DFT results

| Compound | Symmetry | System | Functional | Result |
|---|---|---|---|---|
| InSiTe | R$\bar{3}$m, No. 166 | absolute temperature 600 K | r2SCAN+rVV10 | median v$_g$ (heat carriers, lowest-κ direction) 0.60 km s⁻¹; median relaxation time τ of the heat carriers in the most thermally resistive direction 33 ps |
| K$_2$SiP$_2$ | Ibam, No. 72 | absolute temperature 300 K | r2SCAN+rVV10 | median phonon group velocity (heat-carrying modes, κ$_{max}$ direction) 3.5 km s⁻¹; median heat-carrier lifetime in the most thermally conductive direction 3.2 ps |
| Sc$_2$Se$_3$ | P2$_1$/m, No. 11 | absolute temperature 600 K | r2SCAN+rVV10 | median v$_g$ (heat carriers, lowest-κ direction) 1.6 km s⁻¹; median relaxation time τ of the heat carriers in the most thermally resistive direction 13 ps |
| CsHoZnSe$_3$ | Cmcm, No. 63 | absolute temperature 600 K | r2SCAN+rVV10 | median phonon group velocity (heat-carrying modes, κ$_{max}$ direction) 1.3 km s⁻¹; median heat-carrier lifetime in the most thermally conductive direction 4.4 ps |
| CaN | C2/m, No. 12 | absolute temperature 300 K | r2SCAN | median phonon group velocity (heat-carrying modes, κ$_{max}$ direction) 2.8 km s⁻¹; median heat-carrier lifetime in the most thermally conductive direction 3.7 ps |
| AlTi4N3 | P63/mmc | at 600 K | r2SCAN | median phonon group velocity (heat-carrying modes, κ$_{max}$ direction) 3.1 km s⁻¹; median heat-carrier lifetime in the most thermally conductive direction 5.9 ps |
| Cr$_2$VO$_5$ | I4$_1$/amd, No. 141 | absolute temperature 300 K | r2SCAN+U | median phonon group velocity (heat-carrying modes, κ$_{max}$ direction) 3.3 km s⁻¹; median heat-carrier lifetime in the most thermally conductive direction 7.7 ps |
| Ca$_6$Ni$_5$O$_{15}$ | P2$_1$, No. 4 | absolute temperature 600 K | r2SCAN+U | median v$_g$ (heat carriers, lowest-κ direction) 2.3 km s⁻¹; median relaxation time τ of the heat carriers in the most thermally resistive direction 3.2 ps |
| PdSe$_2$ | P2$_1$/c, No. 14 | absolute temperature 300 K | r2SCAN+rVV10 | median phonon group velocity (heat-carrying modes, κ$_{max}$ direction) 2.3 km s⁻¹; median heat-carrier lifetime in the most thermally conductive direction 22 ps |
| Al$_4$GeO$_8$ | C2/m, No. 12 | absolute temperature 600 K | r2SCAN | median v$_g$ (heat carriers, lowest-κ direction) 3.1 km s⁻¹; median relaxation time τ of the heat carriers in the most thermally resistive direction 5.4 ps |
| AgCoRhF$_6$ | P312, No. 149 | absolute temperature 600 K | r2SCAN+U | median v$_g$ (heat carriers, lowest-κ direction) 1.2 km s⁻¹; median relaxation time τ of the heat carriers in the most thermally resistive direction 2.4 ps |
| GeP$_2$ | Pbam, No. 55 | absolute temperature 300 K | r2SCAN+rVV10 | median phonon group velocity (heat-carrying modes, κ$_{max}$ direction) 2.5 km s⁻¹; median heat-carrier lifetime in the most thermally conductive direction 27 ps |